methyl-functionalized amorphous SiO₂ (model of SiOCH) with 2.8 Si-CH₃/nm² and 1.4 OH/nm², reaction Hhfac → hfac* + H* (by O-H scission, opening one of the surface's Si-O bonds; Hhfac = hexafluoroacetylacetone (enol)), 1.45 nm² supercell, gas pressure 10 Pa | transition-state theory on rev-vdW-DF2//r2SCAN+rVV10 (remark: this method missed its lab check on sticking probabilities; one patch of a glass that a learned potential made; the product can fall back, so it assumes a further step that takes 1 s; the slab may have a lower form; with estimated vibrations) | log10 of the net rate per site in s⁻¹ at 150 °C, for this reaction in the absence of competing ones: -19.7 | log10 of the net rate per site in s⁻¹ at 250 °C, for this reaction in the absence of competing ones: -18.7 | log10 of the net rate per site in s⁻¹ at 350 °C, for this reaction in the absence of competing ones: -18.1 | log10 of the net rate per site in s⁻¹ at 450 °C, for this reaction in the absence of competing ones: -17.6